DFT-r2SCAN gives Cu at an Zr site in a-ZrB2 (sample mean, one value per site) (remark: a learned potential made the glass) a Bader charge on the Cu atom of 0.01 e, a Bader atomic volume of Cu of 13.5 Å^3, an atomic magnetic moment of Cu of 0.0 Bohr magnetons and a NN distance around Cu of 2.13 Å.